compound; theory; remark; result
a-Zr0.7Al0.3O1.85/GaN gate stack; r²SCAN with hybrid band edges; "a learned potential made the glass; this method failed a lab check: barrier for electrons"; ΔEc (barrier for electrons) 1.50 eV
rhombohedral AlF3(01-12)/TiO2(100) [P42/mnm] heterojunction; r²SCAN+rVV10 with HSE06 band edges; -; "valence band offset ΔEv (positive if lower in the substrate) -2.74 eV; conduction band offset ΔEc (positive if lower in the substrate) 4.63 eV"